Simulation summary

We ran HSE06 with 15% exact exchange on monoclinic Tl2Sn2S5 in C2/c (share: 15) and found that its HSE06 band gap with 15% exact exchange is 1.81 eV. Experimentally, Tl2Sn2S5 (C2/c) has a band gap of 1.17 eV.